Calculated properties

Calculations on monoclinic HfTi3O8 (space group Cm, No. 8) with MACE-MPA-0+D3(BJ) (machine-learned potential) yield an enthalpy of formation of -3.3 eV atom⁻¹. Calculations on tetragonal Mn6AuGaC2 (space group P4/mmm, No. 123) ((100)-plane biaxial strain: +1%, cell clamped out of plane) with DFT-PBE yield a net spin moment of 1.5 μB per atom. With r2SCAN+rVV10, we obtain for trigonal In2AlP3 (space group P3m1, No. 156) a calculated energy band gap of 1.6 eV. Calculations on Hf3ZrO8 (space group Cmmm) (at 5 GPa) with DFT-PBE yield a V/N of 11 Å3/atom. With DFT (r2SCAN), we obtain for orthorhombic KNaNiF4 (space group Fmm2, No. 42) a calculated energy band gap of 3.4 eV. With DFT-PBEsol, we obtain for tetragonal In2AlAs3 (space group I-4m2, No. 119) (ε_[110] = -2%, uniaxial) a softest optical mode frequency at q = 0 (negative if unstable) of 42.12 cm^-1. Calculations on Ba2Sc4HfZrO12 (space group Pm) (at 16 GPa) with DFT-PBEsol yield a calculated lowest direct band-gap energy E_dir of 3.711 eV. Calculations on a two-dimensional (2D) nanosheet of Mo2SSe3 with DFT-PBE (remark: doubtful) yield an electron affinity χ of 3.9 eV. Calculations on monoclinic PtPdSi2 (space group P21/m, No. 11) (ε_biax = -1% in the (010) plane) with PET-OMat-S (machine-learned potential) yield a V/N of 15 Å3/atom. Calculations on monoclinic In2Al2N3As (space group Cm, No. 8) with LAK yield a calculated energy band gap of 0.0 eV. With DFT (LDA), we obtain for orthorhombic NiCuAl2 (space group Cmmm, No. 65) a V/N of 14 Å3/atom. With DFT-PBE, we obtain for SnSi2 (space group Cm) (remark: doubtful: it includes the strain energy of another functional's geometry) an enthalpy of formation of 0.2 eV atom⁻¹. Calculations on a two-dimensional (2D) nanosheet of GaSbSe3 with DFT (LDA) (remark: doubtful) yield an ionisation energy of 5.5 eV. Calculations on monoclinic TiIr2PtSi4 (space group Pm, No. 6) ([010] axis strained by -3%, remaining dimensions unchanged) with optB88-vdW yield a calculated energy band gap of 0.0 eV. Calculations on tetragonal Ag2ZnO4 (space group I41/amd, No. 141) (constrained to the Cu2ZnO4 lattice) with DFT-PBEsol (remark: doubtful) yield a calculated energy band gap of 0.2 eV. With AM05, we obtain for thenardite (Na2SO4) (space group Fddd, No. 70) (ε_biax = +3% in the (001) plane) a calculated energy band gap of 5.2 eV.